Relaxed structures from a DFT study of these cases:
- the Al-S pair (Al on Ru's site and S on Ru's site) in Ru (P63/mmc); 96-site supercell
- Al on Ru's site in Ru (P63/mmc); 96-site supercell
- S on Ru's site in Ru (P63/mmc); 96-site supercell

They can include metastable forms, forms that only their symmetry keeps from distorting, and reference structures, such as a clean host or a free molecule. Many lattices were held, and may come from another functional. Learned potentials proposed many of the starting structures, and made any amorphous part.

A supercell with S in place of Ru (95 Ru and 1 S atoms), relaxed in r2SCAN:
96
Lattice="10.8325 0 0 -5.4162 9.3812 0 0 0 12.8055" pbc="T T T"
S 0 1.564 1.067
Ru 2.752 1.573 1.067
Ru 5.416 1.56 1.067
Ru 8.08 1.573 1.067
Ru -1.385 3.942 1.067
Ru 1.385 3.942 1.067
Ru 4.061 3.908 1.067
Ru 6.772 3.908 1.067
Ru -2.705 6.256 1.067
Ru 0 6.254 1.067
Ru 2.705 6.256 1.067
Ru 5.416 6.256 1.067
Ru -4.049 8.556 1.067
Ru -1.354 8.6 1.067
Ru 1.354 8.6 1.067
Ru 4.049 8.556 1.067
Ru 1.356 0.781 3.205
Ru 4.065 0.782 3.205
Ru 6.767 0.782 3.205
Ru 9.477 0.781 3.205
Ru 0 3.129 3.205
Ru 2.708 3.127 3.201
Ru 5.416 3.128 3.206
Ru 8.124 3.127 3.201
Ru -1.356 5.475 3.205
Ru 1.356 5.475 3.205
Ru 4.063 5.472 3.206
Ru 6.769 5.472 3.206
Ru -2.707 7.815 3.205
Ru 0 7.818 3.204
Ru 2.707 7.815 3.205
Ru 5.416 7.817 3.201
Ru 0 1.564 5.324
Ru 2.709 1.563 5.332
Ru 5.416 1.563 5.341
Ru 8.123 1.563 5.332
Ru -1.355 3.91 5.332
Ru 1.355 3.91 5.332
Ru 4.058 3.906 5.337
Ru 6.775 3.906 5.337
Ru -2.707 6.255 5.341
Ru 0 6.254 5.335
Ru 2.707 6.255 5.341
Ru 5.416 6.259 5.337
Ru -4.061 8.598 5.332
Ru -1.354 8.6 5.335
Ru 1.354 8.6 5.335
Ru 4.061 8.598 5.332
Ru 1.355 0.781 7.47
Ru 4.062 0.783 7.47
Ru 6.77 0.783 7.47
Ru 9.477 0.781 7.47
Ru 0 3.128 7.47
Ru 2.703 3.124 7.47
Ru 5.416 3.129 7.47
Ru 8.13 3.124 7.47
Ru -1.355 5.472 7.47
Ru 1.355 5.472 7.47
Ru 4.064 5.471 7.47
Ru 6.769 5.471 7.47
Ru -2.709 7.817 7.47
Ru 0 7.818 7.47
Ru 2.709 7.817 7.47
Ru 5.416 7.824 7.47
Ru 0 1.564 9.616
Ru 2.709 1.563 9.608
Ru 5.416 1.563 9.599
Ru 8.123 1.563 9.608
Ru -1.355 3.91 9.608
Ru 1.355 3.91 9.608
Ru 4.058 3.906 9.603
Ru 6.775 3.906 9.603
Ru -2.707 6.255 9.599
Ru 0 6.254 9.605
Ru 2.707 6.255 9.599
Ru 5.416 6.259 9.603
Ru -4.061 8.598 9.608
Ru -1.354 8.6 9.605
Ru 1.354 8.6 9.605
Ru 4.061 8.598 9.608
Ru 1.356 0.781 11.735
Ru 4.065 0.782 11.735
Ru 6.767 0.782 11.735
Ru 9.477 0.781 11.735
Ru 0 3.129 11.735
Ru 2.708 3.127 11.738
Ru 5.416 3.128 11.733
Ru 8.124 3.127 11.738
Ru -1.356 5.475 11.735
Ru 1.356 5.475 11.735
Ru 4.063 5.472 11.733
Ru 6.769 5.472 11.733
Ru -2.707 7.815 11.735
Ru 0 7.818 11.736
Ru 2.707 7.815 11.735
Ru 5.416 7.817 11.738

A supercell with S in place of Ru (95 Ru and 1 S atoms), relaxed in r2SCAN:
96
Lattice="10.8325 0 0 -5.4162 9.3812 0 0 0 12.8055" pbc="T T T"
Ru 2.734 1.559 1.067
Ru 5.38 1.565 1.067
Ru 8.067 1.568 1.067
S -0.413 1.802 1.067
Ru 1.402 3.949 1.067
Ru 4.062 3.908 1.067
Ru 6.769 3.91 1.067
Ru -1.387 3.956 1.067
Ru -2.727 6.284 1.067
Ru -0.003 6.252 1.067
Ru 2.699 6.259 1.067
Ru 5.417 6.255 1.067
Ru 4.052 8.538 1.067
Ru -4.045 8.579 1.067
Ru -1.353 8.599 1.067
Ru 1.354 8.603 1.067
Ru 1.365 0.776 3.221
Ru 4.065 0.779 3.21
Ru 6.762 0.786 3.205
Ru 9.486 0.777 3.196
Ru 0.008 3.123 3.196
Ru 2.708 3.12 3.199
Ru 5.414 3.129 3.206
Ru 8.119 3.13 3.217
Ru -1.362 5.478 3.205
Ru 1.355 5.475 3.207
Ru 4.06 5.474 3.209
Ru 6.767 5.473 3.206
Ru -2.704 7.816 3.21
Ru 0.004 7.815 3.205
Ru 2.707 7.816 3.207
Ru 5.422 7.821 3.199
Ru 0.002 1.562 5.325
Ru 2.712 1.564 5.337
Ru 5.416 1.564 5.341
Ru 8.124 1.563 5.337
Ru -1.354 3.909 5.337
Ru 1.355 3.908 5.331
Ru 4.059 3.905 5.336
Ru 6.773 3.907 5.34
Ru -2.708 6.254 5.341
Ru 0 6.253 5.337
Ru 2.706 6.255 5.341
Ru 5.418 6.258 5.336
Ru -4.061 8.596 5.337
Ru -1.351 8.598 5.337
Ru 1.355 8.6 5.337
Ru 4.063 8.599 5.331
Ru 1.356 0.781 7.47
Ru 4.064 0.782 7.47
Ru 6.772 0.782 7.47
Ru 9.48 0.778 7.47
Ru 0.004 3.127 7.47
Ru 2.705 3.124 7.47
Ru 5.417 3.129 7.47
Ru 8.13 3.124 7.47
Ru -1.353 5.471 7.47
Ru 1.357 5.47 7.47
Ru 4.064 5.471 7.47
Ru 6.769 5.471 7.47
Ru -2.707 7.816 7.47
Ru 0.004 7.815 7.47
Ru 2.711 7.816 7.47
Ru 5.417 7.822 7.47
Ru 0.002 1.562 9.614
Ru 2.712 1.564 9.603
Ru 5.416 1.564 9.599
Ru 8.124 1.563 9.603
Ru -1.354 3.909 9.603
Ru 1.355 3.908 9.609
Ru 4.059 3.905 9.604
Ru 6.773 3.907 9.6
Ru -2.708 6.254 9.599
Ru 0 6.253 9.602
Ru 2.706 6.255 9.599
Ru 5.418 6.258 9.604
Ru -4.061 8.596 9.603
Ru -1.351 8.598 9.603
Ru 1.355 8.6 9.602
Ru 4.063 8.599 9.609
Ru 1.365 0.776 11.719
Ru 4.065 0.779 11.73
Ru 6.762 0.786 11.734
Ru 9.486 0.777 11.744
Ru 0.008 3.123 11.744
Ru 2.708 3.12 11.741
Ru 5.414 3.129 11.734
Ru 8.119 3.13 11.723
Ru -1.362 5.478 11.734
Ru 1.355 5.475 11.733
Ru 4.06 5.474 11.731
Ru 6.767 5.473 11.734
Ru -2.704 7.816 11.73
Ru 0.004 7.815 11.735
Ru 2.707 7.816 11.733
Ru 5.422 7.821 11.741

A supercell with interstitial S (96 Ru and 1 S atoms), relaxed in r2SCAN:
97
Lattice="10.8325 0 0 -5.4162 9.3812 0 0 0 12.8055" pbc="T T T"
Ru 5.23 1.456 0.962
Ru 8.31 1.456 0.962
Ru -1.316 3.931 1.042
Ru 4.024 3.931 1.042
Ru 6.77 4.124 0.962
Ru 1.354 8.555 1.042
Ru 0.01 1.553 1.064
Ru 2.698 1.553 1.064
Ru 1.354 3.904 1.064
Ru -2.712 6.268 1.064
Ru -0.004 6.256 1.064
Ru 2.712 6.256 1.064
Ru 5.42 6.268 1.064
Ru -4.062 8.599 1.064
Ru -1.368 8.595 1.064
Ru 4.076 8.595 1.064
S 6.77 2.345 2.134
Ru 1.354 0.786 3.205
Ru 4.024 0.76 3.227
Ru 9.517 0.76 3.227
Ru 0.01 3.137 3.205
Ru 2.698 3.137 3.205
Ru -1.34 5.476 3.205
Ru 1.354 5.472 3.205
Ru 4.048 5.476 3.205
Ru 6.77 5.517 3.227
Ru -2.704 7.815 3.205
Ru 0.004 7.804 3.205
Ru 2.705 7.804 3.205
Ru 5.412 7.815 3.205
Ru 6.77 0.567 3.306
Ru 5.23 3.234 3.306
Ru 8.31 3.234 3.306
Ru 0.008 1.563 5.344
Ru 2.7 1.563 5.344
Ru 1.354 3.909 5.348
Ru -2.705 6.261 5.344
Ru 0.001 6.254 5.348
Ru 2.708 6.254 5.348
Ru 5.413 6.261 5.344
Ru -4.062 8.599 5.324
Ru -1.359 8.593 5.344
Ru 4.067 8.593 5.344
Ru 5.405 1.557 5.368
Ru 8.136 1.557 5.368
Ru -1.323 3.927 5.405
Ru 4.031 3.927 5.405
Ru 6.77 3.922 5.368
Ru 1.354 8.563 5.405
Ru 1.354 0.779 7.467
Ru 4.055 0.778 7.469
Ru 6.77 0.78 7.475
Ru 9.485 0.778 7.469
Ru 0.009 3.126 7.479
Ru 2.699 3.126 7.479
Ru 5.415 3.128 7.475
Ru 8.126 3.128 7.475
Ru -1.351 5.481 7.479
Ru 1.354 5.472 7.476
Ru 4.059 5.481 7.479
Ru 6.77 5.48 7.469
Ru -2.711 7.819 7.467
Ru -0.006 7.811 7.479
Ru 2.714 7.811 7.479
Ru 5.419 7.819 7.467
Ru 0.009 1.565 9.595
Ru 2.699 1.565 9.595
Ru 5.415 1.563 9.599
Ru 8.126 1.563 9.599
Ru -1.347 3.913 9.605
Ru 1.354 3.912 9.607
Ru 4.055 3.913 9.605
Ru 6.77 3.91 9.599
Ru -2.702 6.261 9.595
Ru 0.003 6.253 9.607
Ru 2.706 6.253 9.607
Ru 5.411 6.261 9.595
Ru -4.062 8.599 9.598
Ru -1.357 8.591 9.595
Ru 1.354 8.592 9.605
Ru 4.065 8.591 9.595
Ru 1.354 0.781 11.726
Ru 4.031 0.764 11.669
Ru 6.77 0.769 11.706
Ru 9.51 0.764 11.669
Ru 0.008 3.128 11.73
Ru 2.7 3.128 11.73
Ru 5.405 3.134 11.706
Ru 8.136 3.134 11.706
Ru -1.35 5.479 11.73
Ru 1.354 5.472 11.75
Ru 4.058 5.479 11.73
Ru 6.77 5.509 11.669
Ru -2.709 7.818 11.726
Ru -0.003 7.811 11.73
Ru 2.711 7.811 11.73
Ru 5.417 7.818 11.726

A supercell with interstitial S (96 Ru and 1 S atoms), relaxed in r2SCAN:
97
Lattice="10.8325 0 0 -5.4162 9.3812 0 0 0 12.8055" pbc="T T T"
Ru 1.354 3.924 1.045
Ru -1.341 8.592 1.045
Ru 4.049 8.592 1.045
Ru -0.003 1.565 1.068
Ru 2.711 1.565 1.068
Ru 5.432 1.572 1.059
Ru 8.109 1.572 1.059
Ru -1.369 3.918 1.059
Ru 4.077 3.918 1.059
Ru 6.77 3.909 1.059
Ru -2.707 6.236 1.059
Ru 5.416 6.236 1.059
Ru 0.002 6.255 1.06
Ru 2.706 6.255 1.06
Ru -4.062 8.596 1.068
Ru 1.354 8.597 1.06
Ru 4.112 0.75 3.134
Ru 9.429 0.75 3.134
Ru 0.003 3.186 3.134
Ru 2.705 3.186 3.134
Ru -2.655 7.791 3.134
Ru 5.363 7.791 3.134
Ru 1.354 0.782 3.187
Ru 6.77 0.777 3.184
Ru 5.426 3.133 3.197
Ru 8.115 3.133 3.197
Ru -1.35 5.475 3.184
Ru 1.354 5.472 3.187
Ru 4.058 5.475 3.184
Ru 6.77 5.461 3.197
Ru 0 7.818 3.187
Ru 2.708 7.818 3.187
Ru -0.279 1.725 5.14
Ru 2.987 1.725 5.14
Ru -4.062 8.277 5.14
Ru 5.461 1.538 5.339
Ru 8.08 1.538 5.339
Ru 1.354 3.908 5.326
Ru 6.77 3.909 5.338
Ru -1.354 3.96 5.339
Ru 4.062 3.96 5.339
Ru -2.663 6.228 5.339
Ru 5.372 6.228 5.339
Ru -0.007 6.25 5.338
Ru 2.715 6.25 5.338
Ru -1.355 8.6 5.326
Ru 1.354 8.607 5.338
Ru 4.063 8.6 5.326
S 1.354 0.782 5.989
Ru 4.067 0.792 7.494
Ru 6.77 0.781 7.48
Ru 9.473 0.792 7.494
Ru -0.011 3.127 7.494
Ru 2.72 3.127 7.494
Ru 5.411 3.124 7.465
Ru 8.13 3.124 7.465
Ru -1.353 5.473 7.48
Ru 1.354 5.463 7.468
Ru 4.061 5.473 7.48
Ru 6.77 5.478 7.465
Ru -2.714 7.808 7.494
Ru -0.008 7.822 7.468
Ru 2.716 7.822 7.468
Ru 5.422 7.808 7.494
Ru 1.354 0.782 8.022
Ru 5.421 1.558 9.607
Ru 8.119 1.558 9.607
Ru -1.352 3.916 9.607
Ru 1.354 3.911 9.617
Ru 4.06 3.916 9.607
Ru 6.77 3.909 9.585
Ru -2.701 6.252 9.607
Ru 0.003 6.256 9.595
Ru 2.705 6.256 9.595
Ru 5.409 6.252 9.607
Ru -1.353 8.599 9.617
Ru 1.354 8.596 9.595
Ru 4.061 8.599 9.617
Ru -0.114 1.629 9.739
Ru 2.822 1.629 9.739
Ru -4.062 8.468 9.739
Ru 1.354 0.782 11.743
Ru 6.77 0.78 11.734
Ru 5.421 3.13 11.726
Ru 8.12 3.13 11.726
Ru -1.353 5.473 11.734
Ru 1.354 5.476 11.737
Ru 4.061 5.473 11.734
Ru 6.77 5.467 11.726
Ru 0.004 7.816 11.737
Ru 2.705 7.816 11.737
Ru 4.088 0.772 11.767
Ru 9.452 0.772 11.767
Ru -0.005 3.155 11.767
Ru 2.713 3.155 11.767
Ru -2.687 7.8 11.767
Ru 5.395 7.8 11.767

A supercell with Al in place of Ru and S in place of Ru (1 Al, 94 Ru and 1 S atoms), relaxed in r2SCAN:
96
Lattice="10.8325 0 0 -5.4162 9.3812 0 0 0 12.8055" pbc="T T T"
Ru 1.355 8.6 1.048
Al 0.033 1.583 1.057
Ru 2.733 1.577 1.055
Ru 5.407 1.559 1.065
Ru 8.118 1.574 1.071
Ru -1.362 3.914 1.073
Ru 1.378 3.923 1.055
Ru 4.062 3.909 1.065
Ru 6.773 3.909 1.063
Ru -0.003 6.247 1.061
Ru 2.699 6.248 1.065
Ru -2.705 6.256 1.062
Ru 5.418 6.256 1.063
Ru -4.061 8.59 1.073
Ru -1.362 8.6 1.061
Ru 4.068 8.589 1.071
S 9.051 0.535 3.227
Ru 1.375 0.789 3.228
Ru 4.022 0.781 3.201
Ru 6.71 0.777 3.201
Ru 0.017 3.141 3.228
Ru 2.708 3.127 3.201
Ru 5.417 3.125 3.207
Ru 8.109 3.192 3.201
Ru 1.333 5.438 3.201
Ru -1.355 5.474 3.205
Ru 4.061 5.475 3.207
Ru 6.761 5.467 3.201
Ru -2.707 7.816 3.205
Ru -0.001 7.817 3.199
Ru 2.674 7.768 3.201
Ru 5.465 7.772 3.201
Ru 5.408 1.56 5.342
Ru 8.13 1.569 5.329
Ru -1.351 3.905 5.33
Ru 4.064 3.91 5.337
Ru 6.772 3.912 5.344
Ru 2.701 6.249 5.342
Ru -2.711 6.253 5.346
Ru -0.002 6.255 5.336
Ru 5.42 6.254 5.344
Ru -4.064 8.604 5.33
Ru -1.355 8.597 5.336
Ru 1.348 8.596 5.348
Ru 4.07 8.602 5.329
Ru 0.015 1.572 5.361
Ru 2.718 1.57 5.35
Ru 1.365 3.914 5.35
Ru 1.356 0.776 7.474
Ru 4.065 0.781 7.473
Ru 6.77 0.783 7.47
Ru 9.484 0.785 7.456
Ru -0.004 3.132 7.474
Ru 2.709 3.127 7.469
Ru 5.417 3.126 7.473
Ru 8.125 3.127 7.474
Ru -1.352 5.472 7.466
Ru 1.355 5.475 7.473
Ru 4.061 5.473 7.473
Ru 6.767 5.471 7.476
Ru -2.708 7.82 7.466
Ru 0.004 7.82 7.473
Ru 2.71 7.817 7.47
Ru 5.417 7.818 7.474
Ru 0 1.564 9.618
Ru 2.715 1.565 9.6
Ru 5.417 1.563 9.603
Ru 8.124 1.573 9.597
Ru -1.36 3.912 9.594
Ru 1.359 3.914 9.6
Ru 4.062 3.909 9.606
Ru 6.773 3.908 9.61
Ru -2.707 6.255 9.601
Ru -0.002 6.256 9.605
Ru 2.708 6.255 9.603
Ru 5.417 6.257 9.61
Ru -4.063 8.593 9.594
Ru -1.353 8.597 9.605
Ru 1.36 8.603 9.608
Ru 4.07 8.594 9.597
Ru 1.36 0.779 11.709
Ru 4.064 0.782 11.731
Ru 6.77 0.783 11.733
Ru 9.481 0.783 11.713
Ru 0.001 3.133 11.709
Ru 2.711 3.129 11.737
Ru 5.416 3.126 11.738
Ru -1.357 5.467 11.736
Ru 1.355 5.474 11.731
Ru 4.061 5.473 11.738
Ru 6.771 5.473 11.733
Ru -2.714 7.818 11.736
Ru 0.003 7.819 11.738
Ru 2.709 7.817 11.733
Ru 8.129 3.123 11.753
Ru 5.415 7.823 11.753

A supercell with Al in place of Ru and S in place of Ru (1 Al, 94 Ru and 1 S atoms), relaxed in r2SCAN:
96
Lattice="10.8325 0 0 -5.4162 9.3812 0 0 0 12.8055" pbc="T T T"
Al -0.028 1.58 1.075
Ru 2.712 1.572 1.072
Ru 5.426 1.558 1.069
Ru 8.1 1.577 1.078
Ru -1.378 3.923 1.078
Ru 1.362 3.914 1.061
Ru 4.062 3.91 1.073
Ru 6.772 3.908 1.069
Ru -2.698 6.249 1.069
Ru 0.004 6.247 1.074
Ru 2.706 6.255 1.071
Ru 5.415 6.254 1.073
Ru -4.068 8.592 1.072
Ru -1.358 8.602 1.084
Ru 1.362 8.599 1.074
Ru 4.062 8.59 1.061
Ru 1.352 0.783 3.226
Ru 4.063 0.783 3.207
Ru 6.769 0.782 3.208
Ru 9.473 0.779 3.231
Ru 0 3.133 3.231
Ru 2.706 3.123 3.186
Ru 5.418 3.125 3.202
Ru 8.123 3.128 3.202
Ru -1.355 5.473 3.208
Ru 1.358 5.467 3.203
Ru 4.063 5.472 3.208
Ru 6.773 5.472 3.202
Ru -2.709 7.816 3.207
Ru -0.001 7.819 3.201
Ru 2.715 7.817 3.203
Ru 5.418 7.822 3.186
Ru 0 1.564 5.32
Ru 2.709 1.573 5.342
Ru 5.416 1.563 5.337
Ru 8.118 1.564 5.341
Ru -1.358 3.914 5.341
Ru 1.359 3.912 5.343
Ru 4.06 3.908 5.331
Ru 6.771 3.909 5.334
Ru -2.707 6.255 5.337
Ru 0.002 6.256 5.334
Ru 2.707 6.255 5.339
Ru 5.416 6.256 5.331
Ru -4.07 8.594 5.342
Ru -1.359 8.602 5.326
Ru 1.354 8.597 5.334
Ru 4.062 8.593 5.343
Ru 1.348 0.785 7.479
Ru 4.063 0.783 7.468
Ru 6.767 0.781 7.467
Ru 9.477 0.775 7.467
Ru 0.005 3.131 7.467
Ru 2.706 3.131 7.461
Ru 5.416 3.126 7.467
Ru 8.123 3.128 7.471
Ru -1.355 5.476 7.467
Ru 1.351 5.472 7.473
Ru 4.065 5.471 7.464
Ru 6.771 5.473 7.467
Ru -2.709 7.817 7.468
Ru -0.005 7.82 7.466
Ru 2.707 7.82 7.473
Ru 5.412 7.818 7.461
Ru -0.015 1.572 9.583
Ru 2.712 1.574 9.608
Ru 5.423 1.56 9.597
Ru 8.116 1.57 9.589
Ru -1.364 3.913 9.589
Ru 1.351 3.906 9.61
Ru 4.059 3.911 9.596
Ru 6.767 3.91 9.603
Ru -2.702 6.25 9.597
Ru 0.002 6.255 9.604
Ru 2.71 6.253 9.594
Ru 5.413 6.256 9.596
Ru -4.069 8.59 9.608
Ru -1.346 8.595 9.592
Ru 1.354 8.597 9.604
Ru 4.062 8.604 9.61
S 1.76 0.548 11.598
Ru 4.117 0.777 11.742
Ru 6.807 0.781 11.738
Ru 9.454 0.789 11.714
Ru -0.018 3.144 11.714
Ru 5.414 3.124 11.734
Ru 8.124 3.127 11.738
Ru 2.724 3.19 11.742
Ru -1.335 5.441 11.738
Ru 1.355 5.474 11.735
Ru 4.071 5.467 11.739
Ru 6.771 5.476 11.734
Ru -2.677 7.773 11.742
Ru 0 7.818 11.741
Ru 2.707 7.816 11.735
Ru 5.369 7.773 11.742

A supercell with Al in place of Ru and S in place of Ru (1 Al, 94 Ru and 1 S atoms), relaxed in r2SCAN:
96
Lattice="10.8325 0 0 -5.4162 9.3812 0 0 0 12.8055" pbc="T T T"
Al 0 1.578 1.082
Ru 2.726 1.575 1.069
Ru 5.416 1.559 1.07
Ru 8.107 1.575 1.069
Ru -1.368 3.918 1.072
Ru 1.368 3.918 1.072
Ru 4.057 3.898 1.076
Ru 6.775 3.898 1.076
Ru 0 6.248 1.073
Ru 5.416 6.248 1.09
Ru -2.711 6.256 1.066
Ru 2.711 6.256 1.066
Ru -4.06 8.545 1.077
Ru 4.06 8.545 1.077
Ru -1.352 8.601 1.07
Ru 1.352 8.601 1.07
Ru 1.354 0.777 3.217
Ru 4.063 0.781 3.203
Ru 6.77 0.781 3.203
Ru 9.478 0.777 3.217
Ru 0 3.128 3.228
Ru 2.708 3.123 3.204
Ru 5.416 3.126 3.205
Ru 8.125 3.123 3.204
Ru -1.359 5.47 3.202
Ru 1.359 5.47 3.202
Ru 4.061 5.467 3.21
Ru 6.771 5.467 3.21
Ru -2.71 7.819 3.192
Ru 0 7.816 3.203
Ru 2.71 7.819 3.192
Ru 5.416 7.812 3.191
Ru 0 1.556 5.311
Ru 2.714 1.565 5.337
Ru 5.416 1.562 5.34
Ru 8.119 1.565 5.337
Ru -1.359 3.912 5.342
Ru 1.359 3.912 5.342
Ru 4.058 3.906 5.339
Ru 6.774 3.906 5.339
Ru -2.712 6.254 5.33
Ru 0 6.251 5.333
Ru 2.712 6.254 5.33
Ru 5.416 6.255 5.335
Ru -4.059 8.591 5.338
Ru -1.353 8.597 5.333
Ru 1.353 8.597 5.333
Ru 4.059 8.591 5.338
Ru 1.356 0.789 7.461
Ru 4.063 0.784 7.468
Ru 6.769 0.784 7.468
Ru 9.477 0.789 7.461
Ru 0 3.121 7.464
Ru 2.706 3.127 7.468
Ru 5.416 3.128 7.473
Ru 8.127 3.127 7.468
Ru -1.36 5.476 7.469
Ru 1.36 5.476 7.469
Ru 4.062 5.477 7.48
Ru 6.771 5.477 7.48
Ru -2.699 7.812 7.463
Ru 0 7.821 7.463
Ru 2.699 7.812 7.463
Ru 5.416 7.821 7.471
Ru 0 1.576 9.598
Ru 2.714 1.576 9.6
Ru 5.416 1.563 9.599
Ru 8.118 1.576 9.6
Ru -1.357 3.916 9.598
Ru 1.357 3.916 9.598
Ru 4.063 3.912 9.602
Ru 6.77 3.912 9.602
Ru -2.709 6.251 9.604
Ru 0 6.257 9.599
Ru 2.709 6.251 9.604
Ru 5.416 6.257 9.614
Ru -4.034 8.61 9.588
Ru -1.354 8.603 9.598
Ru 1.354 8.603 9.598
Ru 4.034 8.61 9.588
S 5.416 8.256 11.461
Ru 1.373 0.82 11.726
Ru 4.062 0.784 11.737
Ru 6.771 0.784 11.737
Ru 9.459 0.82 11.726
Ru 0 3.127 11.715
Ru 5.416 3.128 11.738
Ru 2.722 3.153 11.739
Ru 8.111 3.153 11.739
Ru 4.047 5.447 11.75
Ru 6.785 5.447 11.75
Ru -1.355 5.471 11.739
Ru 1.355 5.471 11.739
Ru -2.653 7.8 11.74
Ru 0 7.825 11.735
Ru 2.653 7.8 11.74

A supercell with Al in place of Ru and S in place of Ru (1 Al, 94 Ru and 1 S atoms), relaxed in r2SCAN:
96
Lattice="10.8325 0 0 -5.4162 9.3812 0 0 0 12.8055" pbc="T T T"
Al 0 1.564 1.084
Ru 2.737 1.579 1.058
Ru 5.416 1.56 1.063
Ru 8.095 1.579 1.058
Ru -1.382 3.926 1.058
Ru 1.382 3.926 1.058
Ru 4.055 3.905 1.063
Ru 6.778 3.905 1.063
Ru -2.705 6.256 1.063
Ru 0 6.251 1.066
Ru 2.705 6.256 1.063
Ru 5.416 6.263 1.063
Ru -4.061 8.567 1.058
Ru -1.357 8.601 1.066
Ru 1.357 8.601 1.066
Ru 4.061 8.567 1.058
Ru 1.404 0.753 3.193
Ru 4.06 0.783 3.199
Ru 6.772 0.783 3.199
Ru 9.428 0.753 3.193
Ru 2.71 3.128 3.201
Ru 5.416 3.128 3.2
Ru 8.122 3.128 3.201
Ru 0 3.185 3.193
Ru -1.354 5.47 3.199
Ru 1.354 5.47 3.199
Ru 4.063 5.472 3.2
Ru 6.77 5.472 3.2
Ru -2.71 7.819 3.199
Ru 0 7.818 3.198
Ru 2.71 7.819 3.199
Ru 5.416 7.815 3.201
S 0 1.564 4.81
Ru 5.416 1.561 5.338
Ru 4.059 3.907 5.338
Ru 6.774 3.907 5.338
Ru -2.706 6.255 5.338
Ru 0 6.252 5.335
Ru 2.706 6.255 5.338
Ru 5.416 6.258 5.338
Ru -1.356 8.601 5.335
Ru 1.356 8.601 5.335
Ru 2.749 1.573 5.354
Ru 8.084 1.573 5.354
Ru -1.383 3.939 5.354
Ru 1.383 3.939 5.354
Ru -4.05 8.559 5.354
Ru 4.05 8.559 5.354
Ru 1.346 0.787 7.501
Ru 4.07 0.78 7.474
Ru 6.763 0.78 7.474
Ru 9.487 0.787 7.501
Ru 0 3.117 7.501
Ru 2.702 3.123 7.474
Ru 5.416 3.129 7.477
Ru 8.131 3.123 7.474
Ru -1.356 5.48 7.474
Ru 1.356 5.48 7.474
Ru 4.063 5.472 7.477
Ru 6.769 5.472 7.477
Ru -2.703 7.812 7.474
Ru 0 7.818 7.471
Ru 2.703 7.812 7.474
Ru 5.416 7.825 7.474
Ru 0 1.564 9.606
Ru 2.714 1.56 9.598
Ru 5.416 1.563 9.605
Ru 8.119 1.56 9.598
Ru -1.354 3.915 9.598
Ru 1.354 3.915 9.598
Ru 4.059 3.907 9.606
Ru 6.773 3.907 9.606
Ru -2.708 6.254 9.605
Ru 0 6.255 9.604
Ru 2.708 6.254 9.605
Ru 5.416 6.258 9.606
Ru -4.057 8.596 9.598
Ru -1.354 8.599 9.604
Ru 1.354 8.599 9.604
Ru 4.057 8.596 9.598
Ru 1.355 0.781 11.716
Ru 4.064 0.782 11.737
Ru 6.768 0.782 11.737
Ru 9.478 0.781 11.716
Ru 0 3.128 11.716
Ru 2.706 3.126 11.724
Ru 5.416 3.128 11.738
Ru 8.127 3.126 11.724
Ru -1.355 5.474 11.737
Ru 1.355 5.474 11.737
Ru 4.063 5.472 11.738
Ru 6.769 5.472 11.738
Ru -2.707 7.816 11.737
Ru 0 7.818 11.738
Ru 2.707 7.816 11.737
Ru 5.416 7.821 11.724

A supercell with Al in place of Ru and S in place of Ru (1 Al, 94 Ru and 1 S atoms), relaxed in r2SCAN:
96
Lattice="10.8325 0 0 -5.4162 9.3812 0 0 0 12.8055" pbc="T T T"
S 1.81 8.863 1.016
Al -0.009 1.558 1.067
Ru 2.72 1.574 1.067
Ru 5.363 1.604 1.068
Ru 8.136 1.635 1.068
Ru 1.369 3.914 1.067
Ru 4.065 3.91 1.067
Ru 6.781 3.907 1.067
Ru -1.353 3.958 1.066
Ru -0.012 6.237 1.069
Ru 2.717 6.188 1.068
Ru -2.702 6.258 1.067
Ru 5.42 6.264 1.067
Ru -4.02 8.576 1.066
Ru -1.375 8.598 1.069
Ru 4.13 8.574 1.068
Ru 1.359 0.783 3.23
Ru 4.061 0.778 3.201
Ru 6.762 0.774 3.196
Ru 9.477 0.781 3.234
Ru 0.003 3.131 3.23
Ru 2.709 3.127 3.209
Ru 5.415 3.13 3.208
Ru 8.135 3.132 3.205
Ru -1.359 5.471 3.212
Ru 1.35 5.473 3.201
Ru 4.064 5.469 3.208
Ru 6.77 5.472 3.206
Ru -2.711 7.814 3.212
Ru -0.009 7.812 3.224
Ru 2.697 7.815 3.196
Ru 5.426 7.824 3.205
Ru -0.005 1.561 5.326
Ru 2.715 1.561 5.338
Ru 5.415 1.562 5.33
Ru 8.116 1.565 5.342
Ru -1.36 3.912 5.346
Ru 1.355 3.916 5.338
Ru 4.059 3.907 5.339
Ru 6.772 3.906 5.336
Ru -2.711 6.252 5.34
Ru -0.001 6.251 5.335
Ru 2.706 6.254 5.33
Ru 5.415 6.257 5.336
Ru -4.063 8.593 5.346
Ru -1.358 8.6 5.335
Ru 1.351 8.598 5.322
Ru 4.059 8.591 5.342
Ru 1.351 0.784 7.47
Ru 4.067 0.779 7.469
Ru 6.761 0.781 7.47
Ru 9.472 0.778 7.468
Ru 0.001 3.123 7.47
Ru 2.703 3.124 7.47
Ru 5.412 3.125 7.47
Ru 8.125 3.125 7.47
Ru -1.356 5.472 7.471
Ru 1.354 5.478 7.469
Ru 4.058 5.47 7.47
Ru 6.765 5.469 7.47
Ru -2.709 7.816 7.471
Ru -0.002 7.817 7.47
Ru 2.703 7.811 7.47
Ru 5.414 7.819 7.47
Ru -0.005 1.561 9.612
Ru 2.715 1.561 9.602
Ru 5.414 1.563 9.605
Ru 8.118 1.566 9.597
Ru -1.36 3.912 9.594
Ru 1.355 3.917 9.602
Ru 4.06 3.908 9.601
Ru 6.772 3.906 9.604
Ru -2.711 6.252 9.601
Ru 0 6.252 9.608
Ru 2.706 6.252 9.605
Ru 5.415 6.257 9.604
Ru -4.062 8.593 9.594
Ru -1.356 8.601 9.608
Ru 1.352 8.598 9.616
Ru 4.061 8.592 9.597
Ru 1.359 0.783 11.709
Ru 4.062 0.778 11.739
Ru 6.764 0.781 11.744
Ru 9.48 0.783 11.705
Ru 0.004 3.131 11.709
Ru 2.71 3.128 11.729
Ru 5.415 3.129 11.731
Ru 8.135 3.133 11.734
Ru -1.358 5.473 11.728
Ru 1.351 5.474 11.739
Ru 4.064 5.47 11.731
Ru 6.77 5.472 11.734
Ru -2.709 7.814 11.728
Ru -0.007 7.813 11.721
Ru 2.705 7.813 11.744
Ru 5.427 7.824 11.734
